Simulation summary

Q: What does r²SCAN+D3(BJ) give for a 2D sheet of NbSe2Br2 (C2/m) (1 layer)?
A: The cleavage energy E_cl is 0.27 J/m².

Q: What does r²SCAN+D3(BJ) give for a 2D sheet of HfSeTe (C2/m) (1 layer)?
A: The cleavage energy E_cl is 0.33 J/m².